Calculated properties

Within r2SCAN on HSE06 geometries, Bi_{Ge}–V_{Ge} in diamond-cubic germanium (space group Fd-3m) (at the measured lattice, charge 0, spin 1/2, about Cs symmetry, nucleus: Ge with 4 Ge at 2.45 to 2.48 Å, 2.48 Å from the atom with the most spin, mean of 2 alike) (remark: probably depends on the cell's size; sensitive to the k-mesh; rough, as it's sensitive to the k-mesh; the isotropic part lacks core polarization) is found to have an isotropic ⁷³Ge hyperfine constant of -7.45 MHz and an anisotropic ⁷³Ge hyperfine coupling constant b (A∥ = a + 2b) of -2.55 MHz.

Within HSE06 hybrid DFT, Ti on Ge's site in alpha-quartz GeO2 (space group P3121) (charge +1, spin 1/2, about C1 symmetry, nucleus: Ge with 4 O at 1.73 to 1.75 Å, 3.64 Å from the atom with the most spin) (remark: a lower, rearranged state exists; the isotropic part lacks core polarization) is found to have an isotropic ⁷³Ge hyperfine constant of 1.06 MHz and an anisotropic ⁷³Ge hyperfine coupling constant b (A∥ = a + 2b) of -0.06 MHz.

Within PBEsol on HSE06 geometries, a Mn_{Si} center in zinc-blende Si0.5Ge0.5 (an ordered alloy, charge +1, spin 1, about Td symmetry, nucleus: Ge with 4 Si at 2.40 to 2.41 Å, 6.07 Å from the atom with the most spin, mean of 12 alike) (remark: may be spin-contaminated; the isotropic part lacks core polarization) is found to have an isotropic ⁷³Ge hyperfine constant of -0.11 MHz and an anisotropic ⁷³Ge hyperfine coupling constant b (A∥ = a + 2b) of 0.42 MHz.